formula	symmetry	case	functional	remark	result	experiment
Ru2PtAl3	P4/mmm, tetragonal	-	DFT (r2SCAN)	-	unit cell dimension a 3.019 Å; c 8.912 Å; calculated density 9.774 g/cm³; nearest-neighbor distance averaged over all atoms 2.566 Å; minimum distance from Ru to its nearest neighbors 2.530 Å; longest Ru–X distance (X = first-shell neighbor) 2.602 Å	-
C8H6N2O2Te4	P-1, triclinic	at 4 GPa	r2SCAN+D3(BJ)	-	unit cell dimension a 3.748 Å; b-axis length 6.587 Å; c 11.26 Å; calculated density 4.230 g/cm³; nearest-neighbor distance averaged over all atoms 1.367 Å; minimum distance from H to its nearest neighbors 1.086 Å	-
ordered Ba0.25Sr0.75Se0.25Te0.75	Amm2, orthorhombic	+2% biaxial strain in the (010) plane	hybrid DFT (HSE06)	-	unit cell dimension a 4.809 Å; b-axis length 13.32 Å; c 9.635 Å; calculated density 4.637 g/cm³; nearest-neighbor distance averaged over all atoms 3.299 Å; minimum distance from Ba to its nearest neighbors 3.386 Å	-
PbO2	Fm-3m	-	DFT (r2SCAN)	-	unit cell dimension a 5.330 Å; calculated density 10.49 g/cm³; nearest-neighbor distance averaged over all atoms 2.308 Å; minimum distance from O to its nearest neighbors 2.308 Å; longest O–X distance (X = first-shell neighbor) 2.308 Å	a = 5.349 Å (fluorite); PbO2 (plattnerite (rutile type), P42/mnm): density = 9.42 g/cm³
LiSb3O4Br2	Amm2, orthorhombic	-1% biaxial strain in the (100) plane	hybrid DFT (HSE06)	-	unit cell dimension a 5.338 Å; b-axis length 5.283 Å; c 12.26 Å; calculated density 5.727 g/cm³; nearest-neighbor distance averaged over all atoms 2.335 Å; minimum distance from Br to its nearest neighbors 3.259 Å	-
Pd4PtTe	C2/m, monoclinic	-	DFT-PBEsol	-	unit cell dimension a 8.736 Å; b-axis length 4.049 Å; c 5.625 Å; calculated density 13.24 g/cm³; nearest-neighbor distance averaged over all atoms 2.735 Å; β (conventional cell) 109.3 deg	-
Sr4Rh2Au2CN	I4/mmm	-	DFT (r2SCAN)	-	unit cell dimension a 7.644 Å; c 7.660 Å; calculated density 7.244 g/cm³; nearest-neighbor distance averaged over all atoms 2.480 Å	-
ZnGaAsS	R3m	+1.6% biaxial strain in the (0001) plane	hybrid DFT (HSE06)	-	unit cell dimension a 4.004 Å; c 19.10 Å; calculated density 4.548 g/cm³; nearest-neighbor distance averaged over all atoms 2.396 Å; minimum distance from As to its nearest neighbors 2.442 Å; longest As–X distance (X = first-shell neighbor) 2.450 Å	-
BiNbO4	C2/c	-	DFT (r2SCAN)	-	unit cell dimension a 7.180 Å; b-axis length 11.27 Å; c 5.115 Å; calculated density 7.678 g/cm³; nearest-neighbor distance averaged over all atoms 1.975 Å; β (conventional cell) 130.1 deg	BiNbO4 (phase not stated): density = 7.297 g/cm³ (from XRD lattice parameters)
Mg2Cd2Zn3S7	Cm, monoclinic	-	DFT (r2SCAN)	-	unit cell dimension a 28.38 Å; b-axis length 3.947 Å; c 5.599 Å; calculated density 3.748 g/cm³; nearest-neighbor distance averaged over all atoms 2.379 Å; β (conventional cell) 101.3 deg	-
C14H4S12	P-1, triclinic	at 6 GPa	r2SCAN+D3(BJ)	-	unit cell dimension a 5.772 Å; b-axis length 5.958 Å; c 11.09 Å; calculated density 2.521 g/cm³; nearest-neighbor distance averaged over all atoms 1.431 Å; minimum distance from C to its nearest neighbors 1.080 Å	-
Sc4ZrAg	P4/mmm, tetragonal	+2.4% biaxial strain in the (001) plane	DFT (r2SCAN)	-	unit cell dimension a 3.318 Å; c 12.81 Å; calculated density 4.462 g/cm³; nearest-neighbor distance averaged over all atoms 3.074 Å; minimum distance from Zr to its nearest neighbors 3.190 Å; longest Zr–X distance (X = first-shell neighbor) 3.318 Å	-
In3Al2P3Sb2	Imm2	+1% uniaxial strain along [100]	DFT (r2SCAN)	-	unit cell dimension a 4.286 Å; b-axis length 4.243 Å; c 29.74 Å; calculated density 4.513 g/cm³; nearest-neighbor distance averaged over all atoms 2.555 Å; minimum distance from Al to its nearest neighbors 2.435 Å	-
Cr3Au5	Cmmm, orthorhombic	-3% biaxial strain in the (001) plane	DFT-PBEsol	not the ground state	unit cell dimension a 7.003 Å; b-axis length 8.191 Å; c 4.441 Å; calculated density 14.87 g/cm³; nearest-neighbor distance averaged over all atoms 2.694 Å; minimum distance from Cr to its nearest neighbors 2.682 Å	-
Ba5SrTi4O14	Amm2	-	DFT (r2SCAN)	-	unit cell dimension a 5.647 Å; b-axis length 5.647 Å; c 21.18 Å; calculated density 5.851 g/cm³; nearest-neighbor distance averaged over all atoms 2.164 Å; minimum distance from Ba to its nearest neighbors 2.688 Å	-
W3Mo4	Fmm2, orthorhombic	at 6 GPa	DFT (r2SCAN)	-	unit cell dimension a 3.142 Å; b-axis length 4.447 Å; c 31.09 Å; calculated density 14.30 g/cm³; nearest-neighbor distance averaged over all atoms 2.717 Å; minimum distance from Mo to its nearest neighbors 2.709 Å	-